First-principles data

Within MACE-MPA-0 (machine-learned potential), Er1 Zn5 (space group No. 191) (-1.5% uniaxial strain parallel to [0001]) is found to have a strain energy per atom of 1.693 meV per atom and a uniaxial stress (+ tensile, − compressive) of -2.178 GPa.
Within DFT (PBEsol), ordered Mg0.5Zn0.5O (space group No. 6) is found to have a static relative permittivity of 8.